SrZnF5 (space group C2/c) | r²SCAN | closest Zn–F contact distance: 1.83 Å | closest Sr–F contact distance: 2.40 Å
Bi2PdO4 (space group Pbca) | r²SCAN | closest Pd–O contact distance: 2.02 Å | closest Bi–O contact distance: 2.12 Å